DFT results

Calculations on TaGa2Ag (space group Fmmm) with MACE-MPA-0 (machine-learned potential) (remark: doubtful: the cell and its end members may not have kept one structure) yield a TaGa3–TaAg3 mixing energy (I4/mmm endmembers as reference) of 155.4 meV per atom.